DFT results

Within hybrid DFT (HSE06), an O vacancy with added 2 H near the interface of SiO2 on 4H-SiC(11-20) (0.6 Å into the amorphous SiO2 from interface 1) (remark: one site in one model; the passivant doesn't stay bonded at the defect; the defect moves or rebonds away from this site) is found to have a net magnetic moment (spin only) in charge state +1 of 1 Bohr magnetons and a maximum Hirshfeld spin moment on a single atom (Si), charge state +1 of 0.44 Bohr magnetons.